Simulation summary

1. BaCa3Pd (space group I4mm), Co substituting for Pd, 1 in 5: PET-OMat-S (machine-learned potential) substitutional energy 2.15 eV
2. monoclinic Zr2Ti3Ge4 (space group P21/c): SevenNet-0 (machine-learned potential) ΔHf -0.85 eV per atom
3. orthorhombic Hf2TiMoN2 (space group Amm2), oxygen atom occupying a nitrogen lattice site (ON) (next to 4 Hf, 1 Mo and 1 Ti), 1/8 substitution: r2SCAN substitutional energy -1.13 eV
4. CrSbSe (space group P213), (001) surface, 6.3 Å film: HSE06 EA 4.90 eV
5. NiAs-type TiSe, yttrium atom occupying a titanium lattice site (YTi), 1/18 substitution: PET-MAD-S 1.6 (machine-learned potential) substitutional energy -0.98 eV
6. CaPS3, neutral phosphorus vacancy defect (VP) in a sheet, 40-atom supercell, elemental reference states: PET-OMat-S+D3(BJ) (machine-learned potential) defect formation energy 3.17 eV
7. Ga2AlPAs2 (space group C2): r2SCAN+SOC theoretical largest spacing between adjacent energy levels near the Fermi level 1.653 eV, theoretical E_gap (HOMO-LUMO) 1.653 eV
8. tetragonal Nb4VGe3 (space group I4/mcm): PET-MAD-S 1.6 (machine-learned potential) bulk modulus 172 GPa
9. Mg2Sc2MnS6, (110) film, thickness ≈ 10 Å, indices referred to the ordered cell, Se substituted for the outermost S: PBEsol largest on-site spin moment 4.172 μ_B
10. orthorhombic SrCuInSe3 (space group Cmcm): r2SCAN (remark: doubtful) hole conductivity effective mass (directional harmonic mean) 0.513 mₑ
11. monoclinic Pb4SSe3 (space group C2/m): SCAN (remark: doubtful) me* 0.15 mₑ
12. cubic Hf2Ru6C (space group Fm-3m): HISS D(E) averaged from about 0.2 eV below to about 0.2 eV above EF 0.480 states/eV per atom